near-interfacial V_O in a stack of nitrided SiO2 on the polar basal planes of 4H-SiC, 0.6 Å into the amorphous SiO2 from interface 2, the C face, (000-1), of 4H-SiC against nitrided SiO2, total charge 0, reaction: Si-C + H2 → Si-H + H-C by HISS (remark: one path at one site in one model; the reactants have a lower arrangement; not checked against measurements) => energy of the initial state relative to the neutral site alone and H2 in the gas 0.46 eV
missing oxygen atom near the interface of o-HfO2(100) on a-SiO2, 3.0 Å into the orthorhombic HfO2 from interface 1, total charge 0, reaction: among the atoms of the O vacancy + H2, a step that breaks Hf-H and forms Hf-H and Hf-H by RPBE (remark: one path at one site in one model; the start was held apart, and is no minimum; not checked against measurements) => energy of the initial state relative to the neutral site alone and H2 in the gas -0.07 eV
O vacancy near the interface of a SiO2 layer on the polar faces of GaN, 2.8 Å into the amorphous SiO2 from interface 2, the N face, (000-1), of GaN against SiO2, total charge 0, reaction: Si-Si + H2 → Si-H + H-Si by HISS (remark: one path at one site in one model; not checked against measurements) => energy of the initial state relative to the neutral site alone and H2 in the gas 0.01 eV, energy of the transition state relative to the neutral site alone and H2 in the gas 1.10 eV, energy of the final state relative to the neutral site alone and H2 in the gas -2.18 eV